Simulation summary

## Si(111) covered by 1 ML H (one per top Si atom), etch step (*Si)GeH3 + HF(g) → *SiH + GeH3F(g) (HF breaking the last Ge-Si back bond), surface area of 1.15 nm² per cell
transition-state theory on HSE06-D3(BJ)//r2SCAN+rVV10 results
remark: r2SCAN+rVV10 missed its lab check on barriers
log10 of the rate of crossing the barrier in s⁻¹ (from the gas at 1 Torr, per free site, 25 °C): -27.5
log10 of the rate of crossing the barrier in s⁻¹ (from the gas at 1 Torr, per free site, 250 °C): -14.5
log10 of the rate of crossing the barrier in s⁻¹ (from the gas at 1 Torr, per free site, 600 °C): -7.4
log10 of the rate constant of crossing the barrier in s⁻¹ (from the adsorbed state, 25 °C): -20.7

## an O dangling bond (backed by two Al) near the interface of amorphous Al2O3 on monolayer WSe2, 1.3 Å into the amorphous Al2O3 from interface 1
TASK results
remark: one site in one model; shallow levels aren't counted; a metastable neutral radical may be missing
stable charge across the gap of monolayer WSe2: -1 e

## N/RuAl(110), CsCl-type substrate, N coverage of 8.0 atoms/nm² after random deposition and anneal, mean value from 2 model surfaces, 101 Å² per periodic surface cell
LAK + Boltzmann transport results
remark: the same calculation in r2SCAN missed its lab check on pure metals
diffuseness 1 - p of electron scattering (share of drift momentum lost, 0 if specular): 0.753
added resistivity times thickness per surface of a thick film (averaged over current directions): 8.24 μΩ cm nm
added resistivity times thickness per surface of a thick film (current along [001]): 4.25 μΩ cm nm
added resistivity times thickness per surface of a thick film (current along [1-10]): 12.25 μΩ cm nm

## vacant N site near the interface of Si3N4 on both polar faces of GaN, 5.1 Å deep in a-Si3N4 on Ga-face GaN (0001), interface 1, 3 Si neighbours
r2SCAN results
remark: one site in one model; one charge is only metastable; includes a wider rearrangement of the stack; the same calculation in HSE06 missed its lab check
transition level above valence band of GaN (0/-1): 2.39 eV